NaIr2GaAs [P4/nmm] by r²SCAN → formation energy -0.40 eV per atom
thortveitite-type In2Si2O7 by r²SCAN → formation energy -2.51 eV per atom